Simulation summary

According to r2SCAN-D4//ωB97X-D3(BJ), the gas-phase dissociation WO(OMe) → W(OMe) + O (remark: not checked against measurements; a ground state's spin is unsure) has a bond dissociation energy D_0 of 8.15 eV.
According to PBEsol, the band of the antisymmetric Si-H stretch of SiH3 bonded to O (2 modes per cell) at the reacting site after the step O-H* + SiH3(NSi2H6) → O-SiH3* + disilazane on hydroxylated α-Al2O3(0001), with 15.3 bridging OH per nm² (1.4 nm² cell) (remark: not checked against measurements; the product may have lower forms) has an IR intensity per cell with the field normal to the surface of 5.1 km/mol.
According to DLPNO-CCSD(T)/CBS//B3LYP-D4 plus ωB97M-V/SMD solvation, aqueous-phase Si–O bond scission in the SiO$_{2}$ cluster model SiF$_{3}$-OSiH$_{3}$ by HF in the presence of HCl (3 additional explicit water molecules, 1 M preassociated etchant, associative pathway) (remark: this method missed its lab check) has a relative free energy of the product complex (PC) at 25 °C, with the sum of the isolated reactants set to zero of 24.4 kJ mol⁻¹.
At the LAK + Landauer transport level, the intrinsic stacking fault on (1 1 1) with displacement vector 1/6[1 1 -2] in fcc Al (remark: the same calculation in r2SCAN missed its lab check) shows a resistance–area product (RA) of 0.106 fΩ m², an average electron reflection coefficient of 12.7 % and a specific Landauer conductance (per unit area) of 1.199 ×10¹⁵ S/m².
According to optB88-vdW//rev-vdW-DF2, the reaction CHC* → CH* + C* on Ru(0001) precovered with 3.9 CN per nm² (cell cross-section 1.02 nm^2) (remark: the same calculation in rev-vdW-DF2 missed its lab check on clean surfaces' barriers) has an activation energy from the adsorbed reactant of 1.03 eV, an E$_{a}$ of the reverse step, with the products adsorbed apart as the reference of 1.12 eV and a change in transition-state energy from the clean surface, with both energies relative to the gas of 0.52 eV.
According to r²SCAN, P on O's site in monoclinic HfO2 (P21/c) (on the O site with 4 Hf neighbours at a mean 2.20 Å, net spin 1 μB at charge +4 and 0 μB at charge +3) (remark: it has rearranged away from the named sites; one charge is never the lowest (negative U); such energies were too low in their lab check) has a vertical PL energy, conduction band electron captured by the defect at q = +4 of 2.66 eV and a Franck-Condon photoionization energy for electron release from charge +3 of 4.42 eV.
According to B2GP-PLYP-D3(BJ)//ωB97X-D3(BJ), the gas-phase ion-pair formation e⁻ + B(O)Me → BO⁻ + CH3⁺ + e⁻ (remark: not checked against measurements) has a thermodynamic threshold (T = 0 K) of 12.17 eV.
At the rev-vdW-DF2//r2SCAN+rVV10 level, the etch step *ReCl + *Cl → ReCl2(g) (the Re is an adatom, and takes Cl from the terrace) on Re(0001) with 1.0 Cl per nm² on its terrace (1.05 nm² cell) (remark: not checked against measurements; the open-shell product is less sure) shows a ΔE to the separated products of 6.35 eV and an energy of the desorbed gaseous product relative to its adsorbed state of 6.16 eV.
According to transition-state theory on HSE06-D3(BJ)//r2SCAN+rVV10, trichloro(cyclopentadienyl)hafnium adsorbed on a-TiO$_{2}$ (4.1 OH/nm²) (in-plane cell area 1.46 nm², pressure of the gas 10 Pa) (remark: not checked against measurements; one patch of a glass that a learned potential made) has a log₁₀ of the equilibrium fractional surface coverage of the undissociated molecule at 250 °C, reactions excluded of 0.0.
According to r2SCAN+rVV10, the reaction HfCpCl3 → HfCl3* + C5H5* (HfCpCl3 = trichloro(cyclopentadienyl)hafnium) on clean C54-TiSi$_{2}$(001) (simulation cell cross-section 1.57 nm²) (remark: this method missed its lab check on barriers; a higher saddle may lie on the way; includes a rearrangement of the surface; other bonds change too; the slab has a lower form) has an activation barrier from the adsorbed state of 0.53 eV.
At the HSE06-D3(BJ)//r2SCAN+rVV10 level, the reaction PH3(g) + Cl* → PH2* + HCl(g) (exchange with a surface group; the two bonds swap partners) at a surface Ge atom on Ge(111):Cl (periodic surface cell, 1.25 nm²) (remark: not checked against measurements) shows an adsorption energy prior to reaction, negative for binding of -0.16 eV, a reaction energy from separated reactants to separated products of 0.01 eV, a ΔE$_{rxn}$ from the separated reactants to the adsorbed products, prior to desorption of -0.20 eV and an energy needed to release the adsorbed product into the gas phase of 0.20 eV.
At the r2SCAN+rVV10 level, the reaction Si-OH + HCl → Si-Cl + H2O of one molecule with one Si-OH bond in Si$_{36}$O$_{75}$H$_{6}$ model of amorphous SiO$_{2}$ with a 1:6 OH-to-Si ratio (at one 1.62 Å bond picked as typical, with the attacked Si bonded to 4 O, and the leaving O to 1 H and 1 Si at an angle of 114° to the bond, in the product) (remark: the glass is a bond-switching model) shows an atoms-in-molecules (AIM) charge on the Si undergoing attack of 3.19 e and a Bader charge q of the Cl from the incoming molecule of -0.76 e.